Simulation summary

We ran r2SCAN meta-GGA on Al in fcc Cu (at the Σ3 (111)[11̄0] coherent twin STGB) (number of solute atoms per unit GB area = 1.51 nm⁻²) (remark: this method missed its lab check; the solute's site lies off the boundary plane) and found that its impurity segregation energy at its preferred segregation site, relative to its preferred site in bulk copper (negative if bound) is 0.00 eV.